Crystal & Space group & Case & Functional & Result \\
\hline
Ba3FeRhO6 & R-3c, No. 167 & - & r2SCAN+U & rms displacement of Ba along c at 298 K 0.083 Å; rms vibrational amplitude of barium in a direction perpendicular to c at 298 K 0.077 Å; rms displacement of Fe along c at 298 K 0.070 Å; rms vibrational amplitude of iron in a direction perpendicular to c at 298 K 0.070 Å; rms displacement of Rh along c at 298 K 0.057 Å; rms vibrational amplitude of rhodium in a direction perpendicular to c at 298 K 0.061 Å \\
BaSrGa2Ge2 & P63/mmc, No. 194 & - & r²SCAN & a-axis resistivity at 300 K 130 μΩ·cm; electrical resistivity along the c axis at 300 K 140 μΩ·cm \\
ZnWN2 & P63/mmc, No. 194 & hole carriers & HSE06+SOC & S (600 K, doping 1e+18 cm⁻³) 515 uV/K; S (600 K, doping 1e+19 cm⁻³) 319 uV/K; S (600 K, doping 1e+20 cm⁻³) 144 uV/K \\
rorisite (CaClF) & P4/nmm & at 600 K & r²SCAN & median free path ℓ of the phonons that carry heat 2.1 nm; κ-weighted median phonon speed 2.9 km/s; median heat-carrier lifetime 0.77 ps \\